Calculations on ordered AlP0.5Sb0.5 (space group I-42d) (-1.6% uniaxial strain along [100]) with M06-2X yield a computed energy gap of 3.7 eV.
When PbS (Fm-3m) at ambient pressure is measured, the band gap is 0.42 eV (300 K). Calculations on CsCl-type PbS (at 3 GPa) with DFT (LDA) yield a computed energy gap of 0.0 eV.
With PBEsol+D3, we obtain for NaSbO2 (space group C2/c) a computed energy gap of 1.2 eV.
Calculations on Fe6Co2MnNi (space group P4mm) (P4mm order with 14% unlike pairs) with PBEsol+DMFT yield a computed energy gap of 0.0 eV.